Task: estimate the r2SCAN+rVV10 result for neutral Ni_Ga (site 2 of 3) in Ni4AuGa3 (P4/mmm, #123) (32-atom cell, from the pure elements) (remark: doubtful: it includes the strain energy of another functional's geometry).
Answer: ΔE_f 1.14 eV

Task: estimate the vdW-DF-cx result for WMo8Pt3 (P2/m, #10).
Answer: density of states within about 0.4 eV of the Fermi energy 0.851 states/eV per atom

Task: estimate the SOGGA11 result for Ti4As3 (I-43d).
Answer: density of states within about 0.4 eV of the Fermi energy 0.889 states/eV per atom

Task: estimate the HSE06 result for the (11-20) surface of AcCuF6 (R-3m, #166) (7.1 Å film).
Answer: electron affinity (EA) 7.03 eV